Computed values

r2SCAN with spin–orbit coupling run on CsOsC3O3Cl3 in P2_1/c finished: valence-band spin-splitting energy = 0.00 meV, coefficient α of the SOC-induced valence-band spin splitting = 0.00 eV Å, conduction-band spin splitting Δc = 0.00 meV, k-linear conduction-band spin-splitting coefficient = 0.00 eV Å
DFT-r2SCAN run on Ti2Pd2GaBi in I-42d finished: bulk modulus = 123 GPa
DFT-r2SCAN run on Nb2RhIr9 in P4/mmm finished: NN Ir–Ir separation = 2.73 Å, closest Nb–Ir contact distance = 2.73 Å, closest Rh–Ir contact distance = 2.73 Å
DFT-r2SCAN run on Sb2O3 in Pccn finished: B/G = 0.98, longitudinal speed of sound = 3.17 km/s, S-wave velocity VS = 2.08 km/s, average sound speed v_avg = 2.28 km/s, θD = 264 K, κ_min = 0.61 W/(m K)
DFT-r2SCAN run on La2MgGaN in P4/mmm finished: enthalpy of formation = -0.84 eV atom⁻¹
DFT-r2SCAN run on BaPtCuGa in R3m finished: ρλ along the worst axis = 38.8 ×10⁻¹⁶ Ω m²
DFT-r2SCAN run on Cr2RhC in R-3m finished: enthalpy of formation = 0.00 eV atom⁻¹
DFT-r2SCAN run on CaPd2Bi in Pmmn (remark: elastically unstable) finished: density = 8.86 g/cm^3
DFT-r2SCAN run on Y2Fe5Al5 in Pmmm finished: atomic volume = 16.2 Å^3/atom
r2SCAN+rVV10 run on C24H24O2S6 in P-1 finished: electron effective mass m* = 2.50 mₑ
r2SCAN+rVV10 run on Zn2MnTe3 in Cc finished: hole effective mass along b = 0.84 mₑ, hole eff. mass (8° from a) = 0.85 mₑ, hole effective mass at 8° from the normal to the ab plane = 1.4 mₑ
DFT-r2SCAN run on NdPd2Ge in Pnma finished: atomic volume = 19.2 Å^3/atom
DFT-r2SCAN run on Pd8GaSn2 in Immm finished: ⟨q_Bader⟩(Pd) = -0.29 e, ⟨q_Bader⟩(Ga) = 0.66 e, ⟨q_Bader⟩(Sn) = 0.81 e
r2SCAN shifted to the HSE06 gap run on Ag2ZrF6 in C2/c finished: photon energy hν at the 1 per micron onset of direct absorption = 5.06 eV, calculated blueshift of the absorption onset from the bandgap = 0.82 eV, photon energy hν at the 10 per micron onset of direct absorption = 6.34 eV, coefficient of direct absorption for 589 nm light = 0.00 per μm, limiting efficiency of a 0.5-micrometre-thick solar cell based on the direct absorption spectrum = 0.0 %
r2SCAN+rVV10 run on Li3Ag2SnBr8 in R3m finished: enthalpy of formation = -1.02 eV atom⁻¹
DFT-r2SCAN run on Nb4AuSnB2 in P-6m2 finished: Fermi-level DOS including spin-orbit effects = 0.47 per eV per atom
r2SCAN+rVV10 run on CsTlHgCl4 in P2_1/m finished: VBM-referenced center of mass of the occupied Hg 5d partial DOS = -5.59 eV, Cl 3p electron count per atom (filled states) = 5.6, VBM-referenced center of mass of the occupied Cl 3p partial DOS = -1.53 eV
DFT-r2SCAN run on BaMg5Si2 in Immm finished: Im ε_inter at ħω = 3 eV = 19, Im ε_inter at ħω = 5 eV = 3.6
DFT-r2SCAN run on LaRhIn in C2/m finished: La-site Vzz = 7.95 ×10²¹ V/m², EFG asymmetry parameter η at the La site = 0.16, abs(CQ) for La = 39.6 MHz, highest La NQR frequency = 8.46 MHz, Rh-site Vzz = 20.8 ×10²¹ V/m², EFG asymmetry parameter η at the Rh site = 0.46
DFT-r2SCAN run on RaMg2OsH8 in P4_2/mmc finished: average volume of radium atoms by Bader partitioning = 28.6 Å^3, average volume of magnesium atoms by Bader partitioning = 6.0 Å^3, average volume of osmium atoms by Bader partitioning = 20.5 Å^3, average volume of hydrogen atoms by Bader partitioning = 9.6 Å^3
r2SCAN+rVV10 run on Rb2LaThS4 in P2/m finished: Fermi-level DOS including spin-orbit effects = 0.52 per eV per atom
DFT-r2SCAN run on LaIrCuAl5 in Imm2 finished: bulk modulus = 102 GPa
DFT-r2SCAN run on HfGa2 in Cmmm finished: electronic density of states at the Fermi level N(EF) = 0.28 per eV per atom
DFT-HSE06 run on Na2InTiS4 in P2/m finished: largest unsigned sphere-projected magnetic moment among titanium sites = 0.82 μ_B